Computed values

* rhombohedral RbHoS2 (R-3m, #166), electrons: r²SCAN + spin-orbit coupling Seebeck coefficient at 300 K (doping 1e+18 per cm³) -530 μV/K, Seebeck coefficient at 300 K (doping 1e+19 per cm³) -333 μV/K, Seebeck coefficient at 300 K (doping 1e+20 per cm³) -151 μV/K, Seebeck coefficient at 300 K (doping 1e+21 per cm³) -41 μV/K